Q: What does r2SCAN give for orthorhombic AsGePZn [I212121, no. 24]?
A: The energy of mixing from ZnGeAs2 and ZnGeP2 in the I-42d structure is 7.463 meV/atom.